Within HSE06, AgCd2InSe4 in Cm (remark: doubtful: it includes the strain energy of another functional's geometry) is found to have a formation energy per atom of -0.63 eV per atom.

BeHg4Se5 in I-4 (ε_biax = +1.6% in the (100) plane, all other strains zero) was studied in r2SCAN, where its average nearest-neighbor distance ⟨dNN⟩ equals 2.487 Å, its shortest Be–X distance (X in the first shell) equals 2.280 Å and its maximum first-shell bond length around beryllium equals 2.286 Å.

Na2TlInI4 in Imma was studied in PET-MAD-S 1.6 (machine-learned potential), where its bulk modulus B equals 16 GPa.

In2Cu2BiSb in P-4m2 was studied in PET-MAD-S 1.6 (machine-learned potential) (remark: without LO-TO splitting), where its highest Γ-point phonon frequency equals 143 cm-1.

Ag2In2S3Te in C2 was studied in AM05, where its hole effective mass (harmonic mean over directions) equals 0.169 m₀.

Within rev-vdW-DF2, ordered Sc0.6In0.2Al0.2N in R3m is found to have a me* of 0.47 m₀.

Ga3Al5N8 in P1 (P1 order with 58% unlike pairs) was studied in SevenNet-0+D3(BJ) (machine-learned potential), where its atomic volume equals 10.8 Å³/atom.

Zr2FeIr2CoAl2 in P-4m2 was studied in HSE06, where its density of states N(E) averaged over approximately EF ± 0.2 eV equals 0.113 states/eV per atom, its spin polarisation near the Fermi level equals 100 % and its largest atomic spin magnetic moment equals 1.633 μB.

Within r2SCAN, Zn4ScGaO7 in P6_3/mmc is found to have an atomic volume of 11.6 Å³/atom.

Within MACE-MPA-0 (machine-learned potential), dimanganese nitride (Mn2N) in P-31m is found to have a G_VRH of 81.62 GPa, an E_VRH of 193.0 GPa, a C11 of 208.8 GPa, a C12 of 49.76 GPa, a C13 of 48.05 GPa and a C33 of 202.6 GPa.

ordered CdSe0.2Te0.8 in I-4 (+4.5% shear, axes [110] and [001]) was studied in r2SCAN, where its average nearest-neighbor distance ⟨dNN⟩ equals 2.750 Å, its shortest Cd–X distance (X in the first shell) equals 2.670 Å and its maximum first-shell bond length around cadmium equals 2.858 Å.

C2H8N4O3 in P2_1/c (1 GPa) was studied in HSE06+D3(BJ) (remark: doubtful), where its hole effective mass (harmonic mean over directions) equals 5.136 m₀.